DFT results

optB88-vdW//rev-vdW-DF2 run on reaction Ir(CH2CHCHCH2)Cp(g) + 30/13 H2O(g) → Ir(s) + 10/13 CpH(g) + CH2CHCHCH2(g) + 15/13 CO2(g) + 5/2 H2(g) (remark: this method missed its lab check, putting depositions too far uphill) finished: electronic reaction energy = 0.06 eV, reaction free energy with each gas at 1 bar (200 °C) = -1.78 eV, reaction free energy with each gas at 1 bar (300 °C) = -2.07 eV, reaction free energy with each gas at 1 bar (400 °C) = -2.36 eV
transition-state theory on optB88-vdW//r²SCAN+rVV10 run on bare W(110), reaction HfCp(NMe2)3 → C11H22HfN3* + H* (by C-H scission; HfCp(NMe2)3 = (cyclopentadienyl)tris(dimethylamido)hafnium) at a full inhibitor layer of benzotriazole (bound by benzotriazole → C6H5N3*; 2.0 per nm²), 1.48 nm² cell, gas at 10 Pa (remark: not checked against measurements; a product has no bond to the surface, and might desorb; an unconfirmed saddle; assumes that the H is carried off; with estimated vibrations) finished: log10 of the net rate per site in s⁻¹, ignoring competing reactions (150 °C) = -4.4, log10 of the net rate per site in s⁻¹, ignoring competing reactions (250 °C) = -4.8, log10 of the net rate per site in s⁻¹, ignoring competing reactions (350 °C) = -5.1